Computed values

Q: What does rev-vdW-DF2 give for atomic Zn adsorbed on W(110)?
A: The smallest bond length between Zn of the adsorbate and W of the surface is 2.62 angstrom.